DFT results

Formula; Case; Functional; Remark; Mean abs(C_Q) of ⁶⁷Zn for 4 sites with Zn as that atom [MHz]; min abs(C_Q) of ⁶⁷Zn over 4 sites where the atom is Zn [MHz]; Unsigned ⁶⁷Zn QCC (C_Q), max. over 4 Zn sites [MHz]; 1σ width of the distribution of zinc-67 quadrupolar coupling (C_Q) magnitudes over 4 Zn sites [MHz]
a-InGaZnO₄ model prepared by cooling at 3 K/ps; nearest metal to an H on metal at an O vacancy holding two H (charge 0); DFT-r2SCAN; "such values missed their lab check; a learned potential made the glass"; 23.7; 14.0; 40.4; 11.6